Q: What does r2SCAN meta-GGA give for the (302) surface of CoPtP in Pnma (no spin)?
A: The surface energy γ is 1.5 J/m².

Q: What does r2SCAN+rVV10 give for tetragonal NaCaMgZrCo3Si3 in P4mm?
A: The G-modulus is 37 GPa and the elastic modulus is 88 GPa.

Q: What does r2SCAN+rVV10 give for half-Heusler MnPtBi?
A: The G-modulus is 30 GPa and the elastic modulus is 82 GPa.

Q: What does DFT (PBEsol) give for Ti19Ge4N16 in R-3m?
A: The heat of formation is -1.7 eV atom⁻¹.

Task: estimate the r2SCAN meta-GGA result for triclinic CaMg7Si8As16 in P1.
Answer: crystallographic density Dx 3.56 g cm⁻³ and E_coh 3.48 eV atom⁻¹

Q: What does r2SCAN meta-GGA give for orthorhombic ordered Sn0.5Ge0.5O2 in Cmmm?
A: The heat of formation is -1.8 eV atom⁻¹.

Q: What does DD-r2SCANH with spin-orbit coupling give for CuAlSeS in I212121?
A: The Eg^dir − Eg (DD-r2SCANH) is 0.00 eV.

Task: estimate the r2SCAN meta-GGA result for tetragonal intermetallic Y2Ag2In in P4/mbm.
Answer: G-modulus 28 GPa and elastic modulus 75 GPa

Q: What does r2SCAN+rVV10 give for rhombohedral indium hafnium sulfide InHf3S6 in R-3m?
A: The net magnetic moment μ is 0.0 μB/atom.

Q: What does r2SCAN meta-GGA give for rhombohedral strontium nitride Sr2N in R-3m?
A: The net magnetic moment μ is 0.0 μB/atom.

Task: estimate the r2SCAN, with faces that a learned potential relaxed and DFT didn't result for KLi5Nb6O12 in P-3m1.
Answer: formation energy of a 5 nm nanoparticle from MLIP-relaxed slabs (no DFT relaxation) -2.440 eV atom⁻¹

Q: What does r2SCAN meta-GGA give for sillenite Bi12AlO20?
A: The net magnetic moment μ is 0.0 μB/atom.

Q: What does r2SCAN meta-GGA give for the (112) tetragonal intermetallic TiNiCu2 surface in I4/mmm (no spin)?
A: The surface energy γ is 1.9 J/m².

Task: estimate the r2SCAN+rVV10 result for the (110) tetragonal PtSnGe2As4 surface in I-42m.
Answer: surface energy γ 0.5 J/m²

Q: What does r2SCAN+rVV10 give for rhombohedral cesium scandium indium telluride CsSc7In6Te14 in R-3?
A: The heat of formation is -1.1 eV atom⁻¹.

Task: estimate the r2SCAN meta-GGA result for palmierite-type Ba3Nb2O8 in R-3m.
Answer: crystallographic density Dx 5.32 g cm⁻³, energy relative to competing phases 24 meV/atom and E_coh 6.37 eV atom⁻¹

Q: What does r2SCANh give for AgBi8Sc7(BO3)16 in P-1?
A: The theoretical band gap is 1.6 eV.

Task: estimate the band alignment (HSE06, as a correction to r2SCAN+rVV10) result for the (100) monoclinic ordered CdSiSb0.5As1.5 surface in Pc.
Answer: limiting carrier injection barrier from rutile TiO2 (HSE06) -3.13 eV, HSE06 hole injection barrier from rutile TiO2 -3.13 eV and HSE06 electron injection barrier from rutile TiO2 at the most stable facet 1.14 eV

Q: What does r2SCAN meta-GGA give for tetragonal intermetallic WMnIr2 in P4/mmm?
A: The mean formation energy of a set of vacancies is 2.41 eV.

Task: estimate the r2SCAN meta-GGA result for MnGe2O6 in P42/mnm.
Answer: mean atomic volume 9 Å3/atom

Q: What does r2SCAN meta-GGA give for the (100) orthorhombic Na2Tl5Ag3Mg2Hg2S14 surface in C222?
A: The surface energy γ is 0.3 J/m².

Task: estimate the r2SCAN meta-GGA result for orthorhombic scandium germanide Sc2Ge in Pnma.
Answer: G-modulus 43 GPa and elastic modulus 107 GPa

Q: What does r2SCAN meta-GGA give for Zr2Ge3 in Pmmn?
A: The G-modulus is 69 GPa and the elastic modulus is 175 GPa.

Q: What does r2SCAN+rVV10 give for cubic Bi4Si3Se12 in I-43d?
A: The G-modulus is 17 GPa and the elastic modulus is 42 GPa.